When SnC7 (space group P-43m) is calculated with HSE06 hybrid DFT (remark: doubtful: it includes the strain energy of another functional's geometry), the energy of mixing from Sn and C in the Fd-3m structure is 1394 meV/atom.
We ran HISS on Sn7C (space group P-43m) (remark: doubtful: it includes the strain energy of another functional's geometry) and found that its energy of mixing from Sn and C in the Fd-3m structure is 487.3 meV/atom.